First-principles data

LDA gives InSn2Te3 (P-3m1) (remark: doubtful: it includes the strain energy of another functional's geometry) an energy of formation of -0.2 eV per atom.

PET-OMat-S (machine-learned potential) gives Rh2NiAl4 (R-3m) an energy of formation of -0.8 eV per atom.

PBEsol predicts that ZnPd2Fe (P4/mmm, tetragonal) has an energy of formation of -0.3 eV per atom.

PBEsol gives Al4GaInP2Sb4 (Cm, monoclinic) an energy of formation of -0.2 eV per atom.

MACE-MPA-0 (machine-learned potential) predicts that V3Te2Se4 (Cm, monoclinic) (remark: doubtful: it includes the strain energy of another functional's geometry) has an energy of formation of -0.6 eV per atom.

r2SCAN+rVV10 predicts that Hf2Co2Au (P4/mbm) (remark: doubtful: it includes the strain energy of another functional's geometry) has an energy of formation of -0.4 eV per atom.

rev-vdW-DF2 gives Zr4Mg3 (P63/m, hexagonal) (remark: doubtful: it includes the strain energy of another functional's geometry) an energy of formation of 0.0 eV per atom.

r2SCAN predicts that Rb4I7Cl (Amm2, orthorhombic) has an energy of formation of -1.3 eV per atom.

PBEsol predicts that Cd3Mg2STe4 (Cm, monoclinic) has an energy of formation of -0.6 eV per atom.

PBEsol gives Ru3PtZn (C2/c) an energy of formation of 0.0 eV per atom.

r2SCAN gives Ba3SrTaNbO9 (P3m1) an energy of formation of -3.3 eV per atom.

LDA gives GaIrFe (P-62m, hexagonal) (remark: doubtful: it includes the strain energy of another functional's geometry) an energy of formation of -0.2 eV per atom.

r2SCAN gives Tl2KBr3 (Immm, orthorhombic) an energy of formation of -1.4 eV per atom.

r2SCAN gives HfTaFe2Ga10 (I4/mmm) an energy of formation of -0.2 eV per atom.

r2SCAN gives Bi2AsS2 (C2/m, monoclinic) an energy of formation of -0.3 eV per atom.

HSE06 predicts that Pt6RhCo3La2 (C2/m, monoclinic) (remark: not the ground state; doubtful: the cell isn't fully relaxed) has an energy of formation of -0.8 eV per atom.

r2SCAN+SOC predicts that Zr3Sn2Se8 (C2/m, monoclinic) (remark: doubtful: it includes the strain energy of another functional's geometry) has an energy of formation of -1.2 eV per atom.

r2SCAN gives CsRbI2Cl12 (R-3m) an energy of formation of -0.8 eV per atom.

HSE06 gives In3Hg2Ag3Te4Se4 (P2, monoclinic) an energy of formation of -0.4 eV per atom.

SevenNet-0 (machine-learned potential) predicts that Al7Ag2 (P-31m, trigonal) has an energy of formation of 0.0 eV per atom.

LAK gives AlAg2Cu2Ti (Amm2, orthorhombic) (remark: doubtful: it includes the strain energy of another functional's geometry) an energy of formation of 0.0 eV per atom.

PET-OMat-S+D3(BJ) (machine-learned potential) gives Bi4Sb2Se4S2Te3 (P-1, triclinic) an energy of formation of -0.3 eV per atom.

LDA gives BiScCa2O6 (P21/c, monoclinic) (remark: doubtful: it includes the strain energy of another functional's geometry) an energy of formation of -2.9 eV per atom.

r2SCAN+rVV10 predicts that Ni14Y3La (R3m, rhombohedral) (remark: doubtful: it includes the strain energy of another functional's geometry) has an energy of formation of -0.3 eV per atom.